PBEsol+D3(BJ) run on sylvanite AgAuTe4, neutral Ag-on-Au antisite, 24-atom supercell, referenced to the pure elements (remark: doubtful: it includes the strain energy of another functional's geometry) finished: formation energy = 0.30 eV
r2SCAN run on tetragonal AlAg3Au4 (P4/mmm, no. 123), neutral Ag-site vacancy (site 1 of 2), 32-atom supercell, referenced to the pure elements finished: formation energy = 0.87 eV
PET-OMAD-S (machine-learned potential) run on La8P3NTe4 (R-3m), neutral La interstitial, 32-atom cell, from the pure elements finished: formation energy = 1.72 eV
LDA run on rhombohedral HfSeH2 (R-3m, no. 166), neutral H-site vacancy (10-fold site), 32-atom supercell, referenced to the pure elements (remark: doubtful: it includes the strain energy of another functional's geometry) finished: formation energy = 0.85 eV
PET-OMat-S (machine-learned potential) run on orthorhombic In7NP3As3 (Imm2, no. 44), neutral P interstitial, 28-atom supercell, referenced to the pure elements finished: formation energy = 2.27 eV
r2SCAN run on monoclinic Cu2Pt7Ca3 (C2/m, no. 12), neutral Cu-on-Pt antisite (6-fold site), 36-atom supercell, referenced to the pure elements finished: formation energy = 0.66 eV
rev-vdW-DF2 run on AlNbO4 (C2/c), neutral H interstitial, 24-atom cell, from the pure elements (remark: doubtful: it includes the strain energy of another functional's geometry) finished: formation energy = 1.13 eV
PET-OMat-S (machine-learned potential) run on monoclinic Sn3Si4 (C2/m, no. 12), neutral Si-site vacancy (site 2 of 4), Sn-rich limit, 42-atom supercell finished: formation energy = 1.82 eV
r2SCAN run on trigonal ThNa2As2 (P-3m1, no. 164), neutral As-site vacancy, 45-atom supercell, referenced to the pure elements finished: formation energy = 4.16 eV
r2SCAN run on Rh2In5 (C2/m), neutral In vacancy (12-fold site), 28-atom cell, Rh-rich finished: formation energy = 0.29 eV
PBEsol run on hexagonal MnK6Te4 (P63mc, no. 186), neutral Te-site vacancy (7-fold site), 44-atom supercell, referenced to the pure elements finished: formation energy = 3.70 eV
optPBE-vdW run on tetragonal CuSc4Mg3 (P4/mmm, no. 123), neutral Mg-on-Sc antisite (13-fold site), 32-atom supercell, referenced to the pure elements (remark: doubtful: it includes the strain energy of another functional's geometry) finished: formation energy = 0.15 eV
SevenNet-0+D3(BJ) (machine-learned potential) run on orthorhombic SrN6 (Fddd, no. 70), neutral O interstitial defect, N-rich limit, 56-atom supercell finished: formation energy = 0.27 eV
HSE06 run on cubic Ag7Cr (Fm-3m, no. 225), neutral Ag-on-Cr antisite, Cr-rich limit, 32-atom supercell (remark: doubtful: it includes the strain energy of another functional's geometry) finished: formation energy = -0.35 eV
HSE06 run on tetragonal Mg2NaKP2 (P4mm, no. 99), neutral Na-on-Mg antisite, 24-atom supercell, referenced to the pure elements (remark: doubtful: it includes the strain energy of another functional's geometry) finished: formation energy = 2.16 eV
r²SCAN+D3(BJ) run on BiRhBr6, neutral Rh vacancy in a sheet, 32-atom cell, from the pure elements (remark: doubtful: it includes the strain energy of another functional's geometry) finished: formation energy = 3.53 eV
r2SCAN run on TiCuAl (I4mm), neutral Ti vacancy, 27-atom cell, from the pure elements finished: formation energy = 2.44 eV
MACE-MPA-0 (machine-learned potential) run on tetragonal CdNiLa2Sb4 (P-4m2, no. 115), neutral Ni-on-Sb antisite (site 2 of 3), 32-atom supercell, referenced to the pure elements finished: formation energy = 1.38 eV
PBEsol run on CaPt2GeSi (P4/nmm), neutral Pt-on-Si antisite, 30-atom cell, from the pure elements (remark: doubtful) finished: formation energy = 1.79 eV
LDA run on trigonal HgCd3Te4 (P3m1, no. 156), neutral Cd-site vacancy (site 3 of 3), 32-atom supercell, referenced to the pure elements (remark: doubtful: it includes the strain energy of another functional's geometry) finished: formation energy = 2.58 eV
MACE-MPA-0 (machine-learned potential) run on tetragonal AlSc2Si2 (P4/mbm, no. 127), neutral B interstitial defect, 30-atom supercell, referenced to the pure elements finished: formation energy = 0.45 eV
MS-PBEl run on tetragonal Cu2Zr2GeSiP2 (P-4m2, no. 115), neutral P-on-Cu antisite (site 2 of 2), 32-atom supercell, referenced to the pure elements (remark: doubtful: it includes the strain energy of another functional's geometry) finished: formation energy = 3.00 eV
SOGGA run on rhombohedral Zn2Cu2PdTi2 (R-3m, no. 166), neutral Zn-on-Pd antisite, 28-atom supercell, referenced to the pure elements (remark: doubtful: it includes the strain energy of another functional's geometry) finished: formation energy = 0.70 eV
r2SCAN run on tetragonal InFe2Hf3 (P4/mmm, no. 123), neutral Hf interstitial, 24-atom supercell, referenced to the pure elements (remark: doubtful: it includes the strain energy of another functional's geometry) finished: formation energy = 7.57 eV
r²SCAN+SOC run on tetragonal CdAg2GeS4 (I-42m, no. 121), neutral Ag-site vacancy, 32-atom supercell, referenced to the pure elements (remark: doubtful: it includes the strain energy of another functional's geometry) finished: formation energy = 1.00 eV
HSE06 run on triclinic CuGd2S2Te2O14 (P-1, no. 2), neutral O-site vacancy (site 1 of 7), 42-atom supercell, referenced to the pure elements (remark: doubtful: it includes the strain energy of another functional's geometry) finished: formation energy = 2.53 eV
r2SCAN run on Ti6CuGa2 (P-62m), neutral Ti vacancy (12-fold site), 27-atom cell, from the pure elements finished: formation energy = 2.46 eV
r2SCAN run on trigonal WTiCN (P3, no. 143), neutral W-site vacancy (next to 3 C and 3 N), 36-atom supercell, referenced to the pure elements (remark: doubtful: the cells may differ in a second way, such as a distortion that only some of them made, so their differences needn't come from the stated change) finished: formation energy = 6.11 eV
HSE06 run on hexagonal CuPtBa (P-6m2, no. 187), neutral Pt-on-Cu antisite, 24-atom supercell, referenced to the pure elements (remark: doubtful: it includes the strain energy of another functional's geometry) finished: formation energy = -0.69 eV
r2SCAN run on trigonal SnCd2S2Se (P3m1, no. 156), neutral Se-on-S antisite (next to 6 Cd), 24-atom supercell, referenced to the pure elements finished: formation energy = 0.14 eV
PBEsol run on tetragonal Al12Mo2NbTi (I4/mmm, no. 139), neutral N interstitial defect, 32-atom supercell, referenced to the pure elements finished: formation energy = -0.01 eV
PET-OMAD-S (machine-learned potential) run on KCu3Se2 (C2/m), neutral Se vacancy (6-fold site), 36-atom cell, from the pure elements finished: formation energy = 2.22 eV